First-principles data

compound & symmetry & theory & result \\
\hline
Co$_{3}$Ti$_{2}$Mg & P4/mmm, No. 123 & r²SCAN + SOC & magnetic anisotropy constant -0.31 MJ/m³; magnetic anisotropy energy -0.053 meV per magnetic atom \\
AuFeO$_{3}$ & C2/m, No. 12 & r²SCAN + SOC & magnetic anisotropy constant 0.97 MJ/m³; magnetic anisotropy energy 0.38 meV per magnetic atom \\
monoclinic Cr$_{3}$Se$_{4}$ & C2/m, No. 12 & r²SCAN + SOC & magnetic anisotropy constant 0.12 MJ/m³; magnetic anisotropy energy 0.035 meV per magnetic atom; magnetic anisotropy field 0.36 T \\
Pd$_{4}$TiSr$_{2}$Sb$_{3}$ & P-4m2, No. 115 & r²SCAN + SOC & magnetic anisotropy constant -0.051 MJ/m³; magnetic anisotropy energy -0.072 meV per magnetic atom \\
CrTiTe4 & C2/m & r²SCAN + SOC & magnetic anisotropy constant 0.055 MJ/m³; magnetic anisotropy energy 0.055 meV per magnetic atom \\
MnCuS$_{2}$ & I-42d, No. 122 & r²SCAN + SOC & magnetic anisotropy constant -0.0041 MJ/m³; magnetic anisotropy energy -0.0019 meV per magnetic atom \\
Fe$_{6}$Sc$_{2}$Ge$_{3}$ & P-62m, No. 189 & r²SCAN + SOC & magnetic anisotropy constant 0.21 MJ/m³; magnetic anisotropy energy 0.035 meV per magnetic atom \\
Rb2TcI4Br2 & C2/m & r²SCAN + SOC & magnetic anisotropy constant 0.74 MJ/m³; magnetic anisotropy energy 1.5 meV per magnetic atom \\
MgMnSe$_{2}$O$_{8}$ & I-4m2, No. 119 & r²SCAN + SOC & magnetic anisotropy constant 0.0094 MJ/m³; magnetic anisotropy energy 0.0083 meV per magnetic atom \\
MnAsSe & Pmn2$_{1}$, No. 31 & r²SCAN + SOC & magnetic anisotropy constant 0.051 MJ/m³; magnetic anisotropy energy 0.020 meV per magnetic atom \\
V$_{2}$AgCsCl$_{8}$ & P-3, No. 147 & r²SCAN + SOC & magnetic anisotropy constant 0.012 MJ/m³; magnetic anisotropy energy 0.012 meV per magnetic atom \\
C12H8MnN2O4 & C2/c & r²SCAN + SOC & magnetic anisotropy constant 0.0013 MJ/m³; magnetic anisotropy energy 0.0021 meV per magnetic atom \\
Rh$_{2}$Ni$_{6}$Cr & C2/m, No. 12 & r²SCAN + SOC & magnetic anisotropy constant 0.22 MJ/m³; magnetic anisotropy energy 0.020 meV per magnetic atom; magnetic anisotropy field 1.9 T \\
GdLu3S6 & P21/m & r²SCAN + SOC & magnetic anisotropy constant 0.079 MJ/m³; magnetic anisotropy energy 0.11 meV per magnetic atom \\
VZr$_{3}$F$_{15}$ & R-3c, No. 167 & r²SCAN + SOC & magnetic anisotropy constant -0.088 MJ/m³; magnetic anisotropy energy -0.13 meV per magnetic atom \\
MnZnSrF$_{6}$ & P312, No. 149 & r²SCAN + SOC & magnetic anisotropy constant -0.0059 MJ/m³; magnetic anisotropy energy -0.0049 meV per magnetic atom \\
VLi$_{2}$I$_{4}$ & Cmmm, No. 65 & r²SCAN + SOC & magnetic anisotropy constant 0.038 MJ/m³; magnetic anisotropy energy 0.049 meV per magnetic atom \\
GaFe$_{2}$Sc$_{2}$ & Immm, No. 71 & r²SCAN + SOC & magnetic anisotropy constant 0.15 MJ/m³; magnetic anisotropy energy 0.040 meV per magnetic atom \\
ZrNi$_{2}$Si & P6$_{3}$/mmc, No. 194 & r²SCAN + SOC & magnetic anisotropy constant -0.11 MJ/m³; magnetic anisotropy energy -0.019 meV per magnetic atom \\
Fe$_{4}$Ti$_{3}$Zr & P4/mmm, No. 123 & r²SCAN + SOC & magnetic anisotropy constant 0.15 MJ/m³; magnetic anisotropy energy 0.021 meV per magnetic atom; magnetic anisotropy field 1.5 T; magnetic hardness parameter 1.76; bound on the energy product 12 kJ/m³ \\
ZnNi$_{6}$Ge & P-6m2, No. 187 & r²SCAN + SOC & magnetic anisotropy constant 0.30 MJ/m³; magnetic anisotropy energy 0.027 meV per magnetic atom \\
Ni$_{9}$Mn$_{2}$Nb & P4/mmm, No. 123 & r²SCAN + SOC & magnetic anisotropy constant -0.14 MJ/m³; magnetic anisotropy energy -0.021 meV per magnetic atom \\
MgFeIn4 & Pmma & r²SCAN + SOC & magnetic anisotropy constant 0.099 MJ/m³; magnetic anisotropy energy 0.081 meV per magnetic atom \\
manganese tetrathiomolybdate & P-6m2, No. 187 & r²SCAN + SOC & magnetic anisotropy constant -0.37 MJ/m³; magnetic anisotropy energy -0.24 meV per magnetic atom \\